Simulation summary

compound  system  method  E_b for C(O)⁴⁺ + Ti(Hf)⁰ ⇌ (C(O)-Ti(Hf))⁴⁺ (positive if bound) [eV]  E_b for C(O)²⁺ + Ti(Hf)⁰ ⇌ (C(O)-Ti(Hf))²⁺ (positive if bound) [eV]  E_b for C(O)²⁻ + Ti(Hf)⁰ ⇌ (C(O)-Ti(Hf))²⁻ (positive if bound) [eV]
monoclinic hafnium(IV) oxide  Ti(Hf)-C(O) associate  PBE0  0.78  1.74  0.70